Calculations on melt-quenched amorphous Te$_{0.42}$As$_{0.23}$Ge$_{0.22}$Se$_{0.13}$ with r2SCAN+rVV10 (remark: a learned potential made the glass) yield a density (d) of 5.096 g/cc, a Young's modulus of 20.7 GPa, an average atomic coordination of 2.69, a mean bond length of 2.576 angstrom and a formation energy per atom of 0.0284 eV per atom.

Calculations on melt-quenched amorphous Sc$_{0.29}$Ti$_{0.27}$Zr$_{0.25}$La$_{0.19}$O$_{x}$ with r2SCAN+rVV10 (remark: a learned potential made the glass) yield a density (d) of 4.835 g/cc, a Young's modulus of 112 GPa, a mean coordination of the cations of 6.22, a mean bond length of 2.167 angstrom and a formation energy per atom of -3.64 eV per atom.

Calculations on amorphous As30Ge24Te26S20 with r2SCAN+rVV10 (remark: a learned potential made the glass) yield a density (d) of 4.559 g/cc, a Young's modulus of 22.5 GPa, an average atomic coordination of 2.79, a mean bond length of 2.489 angstrom and a formation energy per atom of -0.00700 eV per atom.

Calculations on melt-quenched amorphous Se$_{0.51}$Ge$_{0.49}$ with r2SCAN+rVV10 (remark: a learned potential made the glass) yield a density (d) of 4.755 g/cc, a Young's modulus of 29.5 GPa, an average atomic coordination of 2.99, a mean bond length of 2.493 angstrom and a formation energy per atom of -0.127 eV per atom.

Calculations on a-Co$_{0.76}$B$_{0.12}$P$_{0.12}$ with r2SCAN (remark: a learned potential made the glass) yield a density (d) of 8.098 g/cc, an average atomic coordination of 12.0, a mean bond length of 2.425 angstrom and a formation energy per atom of -0.0584 eV per atom.

Calculations on a-Fe$_{0.74}$B$_{0.15}$W$_{0.11}$ with r2SCAN (remark: a learned potential made the glass) yield a density (d) of 9.228 g/cc, an average atomic coordination of 12.3, a mean bond length of 2.535 angstrom and a formation energy per atom of 0.132 eV per atom.

With r2SCAN+rVV10, we obtain for melt-quenched amorphous silicon boron oxynitride (Si$_{0.95}$B$_{0.05}$O$_{0.715}$N$_{0.84}$) (remark: a learned potential made the glass) a density (d) of 2.791 g/cc, a Young's modulus of 175 GPa, a mean coordination of the cations of 3.96, a mean bond length of 1.687 angstrom and a formation energy per atom of -1.82 eV per atom.

With r2SCAN+rVV10, we obtain for amorphous La48Al34Si18 oxide (remark: a learned potential made the glass) a density (d) of 4.700 g/cc, a Young's modulus of 81.5 GPa, a mean coordination of the cations of 5.51, a mean bond length of 2.206 angstrom and a formation energy per atom of -3.46 eV per atom.

Calculations on melt-quenched amorphous BiAlO$_{x}$ (Bi:Al = 57:43) with r2SCAN+rVV10 (remark: a learned potential made the glass) yield a density (d) of 6.854 g/cc, a Young's modulus of 69.8 GPa, a mean coordination of the cations of 4.88, a mean bond length of 2.109 angstrom and a formation energy per atom of -2.12 eV per atom.

Calculations on amorphous Zr39Ni38P23 with r2SCAN (remark: a learned potential made the glass) yield a density (d) of 6.915 g/cc, an average atomic coordination of 11.2, a mean bond length of 2.768 angstrom and a formation energy per atom of -0.779 eV per atom.

Calculations on amorphous Ge37Si28Sb5Se30 with r2SCAN+rVV10 (remark: a learned potential made the glass) yield a density (d) of 4.259 g/cc, a Young's modulus of 51.1 GPa, an average atomic coordination of 3.33, a mean bond length of 2.430 angstrom and a formation energy per atom of -0.0152 eV per atom.

Calculations on melt-quenched amorphous Sn$_{0.78}$Al$_{0.11}$Zn$_{0.11}$O$_{x}$ with r2SCAN+rVV10 (remark: a learned potential made the glass) yield a density (d) of 6.249 g/cc, a Young's modulus of 130 GPa, a mean coordination of the cations of 5.60, a mean bond length of 2.043 angstrom and a formation energy per atom of -1.86 eV per atom.

Calculations on melt-quenched amorphous silicon aluminum yttrium oxynitride (Si$_{0.51}$Al$_{0.31}$Y$_{0.18}$O$_{1.504}$N$_{0.167}$) with a learned potential yield a mass per unit volume of 3.067 g/cc, a number density of 75.77 atoms/nm³ and an average cation CN of 4.539.

Calculations on melt-quenched amorphous Zr$_{0.9}$La$_{0.1}$O$_{x}$ with r2SCAN+rVV10 (remark: a learned potential made the glass) yield a density (d) of 5.651 g/cc, a Young's modulus of 130 GPa, a mean coordination of the cations of 6.70, a mean bond length of 2.186 angstrom and a formation energy per atom of -3.68 eV per atom.

With r2SCAN, we obtain for amorphous Fe63B21P16 (remark: a learned potential made the glass) a density (d) of 6.728 g/cc, an average atomic coordination of 11.4, a mean bond length of 2.425 angstrom and a formation energy per atom of -0.0867 eV per atom.

Calculations on melt-quenched amorphous Te$_{0.44}$Ge$_{0.42}$P$_{0.14}$ with r2SCAN+rVV10 (remark: a learned potential made the glass) yield a density (d) of 5.214 g/cc, a Young's modulus of 31.3 GPa, an average atomic coordination of 2.97, a mean bond length of 2.612 angstrom and a formation energy per atom of 0.0790 eV per atom.

Calculations on a-Co$_{0.56}$B$_{0.24}$P$_{0.11}$Ta$_{0.09}$ with r2SCAN (remark: a learned potential made the glass) yield a density (d) of 9.132 g/cc, a mean bond length of 2.411 angstrom and a formation energy per atom of -0.172 eV per atom.

With r2SCAN+rVV10, we obtain for melt-quenched amorphous Sn$_{0.37}$Zn$_{0.33}$Ga$_{0.3}$O$_{x}$ (remark: a learned potential made the glass) a density (d) of 6.022 g/cc, a Young's modulus of 117 GPa, a mean coordination of the cations of 5.04, a mean bond length of 2.001 angstrom and a formation energy per atom of -1.79 eV per atom.

With a learned potential, we obtain for amorphous As47Ge11.5Se41.5 a mass per unit volume of 4.321 g/cc, a number density of 34.09 atoms/nm³ and an average coordination number Z of 2.718.

Calculations on melt-quenched amorphous Se$_{0.37}$Te$_{0.32}$Ge$_{0.31}$ with r2SCAN+rVV10 (remark: a learned potential made the glass) yield a density (d) of 4.818 g/cc, a Young's modulus of 20.0 GPa, an average atomic coordination of 2.63, a mean bond length of 2.513 angstrom and a formation energy per atom of -0.0792 eV per atom.

Calculations on a-Fe$_{0.69}$B$_{0.31}$ with r2SCAN (remark: a learned potential made the glass) yield a density (d) of 7.117 g/cc, an average atomic coordination of 11.8, a mean bond length of 2.399 angstrom and a formation energy per atom of -0.0218 eV per atom.

With r2SCAN+rVV10, we obtain for glassy Te44As30Ge17S9 (remark: a learned potential made the glass) a density (d) of 5.001 g/cc, a Young's modulus of 21.7 GPa, an average atomic coordination of 2.68, a mean bond length of 2.563 angstrom and a formation energy per atom of 0.0388 eV per atom.

With r2SCAN+rVV10, we obtain for melt-quenched amorphous TiGeHfO$_{x}$ (Ti:Ge:Hf = 73:21:6) (remark: a learned potential made the glass) a density (d) of 4.365 g/cc, a Young's modulus of 111 GPa, a mean coordination of the cations of 5.37, a mean bond length of 1.922 angstrom and a formation energy per atom of -2.97 eV per atom.

With r2SCAN+rVV10, we obtain for amorphous Ge27Sb23In11Se39 (remark: a learned potential made the glass) a density (d) of 5.343 g/cc, a Young's modulus of 31.8 GPa, an average atomic coordination of 3.18, a mean bond length of 2.631 angstrom and a formation energy per atom of -0.146 eV per atom.

With r2SCAN+rVV10, we obtain for melt-quenched amorphous silicon calcium oxynitride (Si$_{0.68}$Ca$_{0.32}$O$_{0.609}$N$_{0.714}$) (remark: a learned potential made the glass) a density (d) of 2.900 g/cc, a Young's modulus of 127 GPa, a mean coordination of the cations of 4.73, a mean bond length of 2.040 angstrom and a formation energy per atom of -2.08 eV per atom.

With r2SCAN+rVV10, we obtain for amorphous Y56Zr39Nb5 oxide (remark: a learned potential made the glass) a density (d) of 5.277 g/cc, a Young's modulus of 119 GPa, a mean coordination of the cations of 6.39, a mean bond length of 2.216 angstrom and a formation energy per atom of -3.73 eV per atom.

With r2SCAN+rVV10, we obtain for amorphous Sb6Te85Se9 (remark: a learned potential made the glass) a density (d) of 5.704 g/cc, a Young's modulus of 19.6 GPa, an average atomic coordination of 2.32, a mean bond length of 2.827 angstrom and a formation energy per atom of 0.0983 eV per atom.

With r2SCAN+rVV10, we obtain for amorphous Zn58Ga24Si18 oxide (remark: a learned potential made the glass) a density (d) of 4.690 g/cc, a Young's modulus of 84.4 GPa, a mean coordination of the cations of 4.23, a mean bond length of 1.901 angstrom and a formation energy per atom of -2.00 eV per atom.

With a learned potential, we obtain for melt-quenched amorphous Se$_{0.685}$Ge$_{0.235}$Sb$_{0.08}$ a mass per unit volume of 4.179 g/cc, a number density of 31.10 atoms/nm³ and an average coordination number Z of 2.575.

Calculations on melt-quenched amorphous Si$_{0.94}$P$_{0.06}$O$_{x}$ with r2SCAN+rVV10 (remark: a learned potential made the glass) yield a density (d) of 2.245 g/cc, a Young's modulus of 64.3 GPa, a mean coordination of the cations of 3.99, a mean bond length of 1.618 angstrom and a formation energy per atom of -2.91 eV per atom.

With r2SCAN+rVV10, we obtain for melt-quenched amorphous Hf$_{0.59}$Al$_{0.35}$Si$_{0.06}$O$_{x}$ (remark: a learned potential made the glass) a density (d) of 7.257 g/cc, a Young's modulus of 140 GPa, a mean coordination of the cations of 5.67, a mean bond length of 2.003 angstrom and a formation energy per atom of -3.51 eV per atom.

With r2SCAN+rVV10, we obtain for melt-quenched amorphous Al$_{0.77}$P$_{0.23}$O$_{x}$ (remark: a learned potential made the glass) a density (d) of 2.951 g/cc, a Young's modulus of 115 GPa, a mean coordination of the cations of 4.41, a mean bond length of 1.747 angstrom and a formation energy per atom of -3.01 eV per atom.